{"formula": "PtRhCu2", "sg": "Fm-3m", "xc": "PBEsol", "cell volume per atom [Å³ per atom]": 12.9}
{"formula": "NbMo", "sg": "Cmmm", "xc": "PET-OMAD-S (machine-learned potential)", "cell volume per atom [Å³ per atom]": 16.3}